Within r2SCAN, gallium-doped germanium with a dopant concentration of 10^20.29 cm⁻³, grown at 850 °C under a hydrogen partial pressure of 10^−1.5 bar and subsequently annealed at 650 °C (remark: an upper limit) is found to have a log10 of the compensating charge per cm³ of 12.
Within PBEsol, Pd2YLa (space group Amm2) is found to have a density of 7.94 g/cm³ and a states at Fermi level of 0.64 per eV per atom.
Os3Zr2LiSi3 (space group Amm2) was studied in r2SCAN, where its magnetic moment equals 0.00 μB per atom.
Ta5Si3As (space group P-1) was studied in r2SCAN+rVV10, where its calculated band gap equals 0.00 eV.
GaAl3O6 (space group Cm) was studied in r2SCAN, where its density equals 4.26 g/cm³, its energy above competing phases equals 16 meV/atom and its cohesive energy equals 6.05 eV/atom.
Within PBE, Sn3AuBa (space group I4mm) is found to have a density of 7.80 g/cm³, an energy above competing phases of -30 meV/atom, a cohesive energy of 3.42 eV/atom and a states at Fermi level of 0.30 per eV per atom.
Within r2SCAN, Ni2NdSb2 (space group Pnma) (NSP calculation) is found to have a density of 8.49 g/cm³ and a states at Fermi level of 0.36 per eV per atom.
Hf10ScN12 (space group P3m1) was studied in r2SCAN, where its formation energy equals -1.84 eV per atom.
Within ΔSCF r2SCAN, OV⁰ with C at a back site in 3C-SiC strained by (+2%, +2%, −2%) is found to have a zero-phonon line of 0.8766 eV.
CdCl2 (space group C2/m) was studied in r2SCAN+D4, where its electron effective mass equals 0.39 electron masses.
GaNiPt2 (space group P4/mmm) (NSP calculation) was studied in r2SCAN, where its density equals 15.73 g/cm³, its cohesive energy equals 5.16 eV/atom and its states at Fermi level equals 1.001 per eV per atom.
Within r2SCAN, WSe2, doped with 10^20.6 cm⁻³ Nb, grown at 1000 °C with anion share 0.75 (remark: an upper limit) is found to have a log10 of the compensating charge per cm³ of 12.
The (102) surface of Sn2Pt5Pd (space group I4mm) was studied in r2SCAN, where its surface energy equals 1.48 J/m².
Within r2SCAN, GaAs–50% GaP solid solution with 10^18.75 cm⁻³ Be doping, grown at 850 °C (anion share 0.7) is found to have a log10 of the holes per cm³ of 18.75, a log10 of the compensating charge per cm³ of 13.78 and a supersaturation of -0.647 eV.
AgMg3La2 (space group P4332) was studied in r2SCAN, where its magnetic moment equals 0.00 μB per atom.
ScTlS2 (space group P63/mmc) was studied in r2SCAN+rVV10, where its magnetic moment equals 0.00 μB per atom.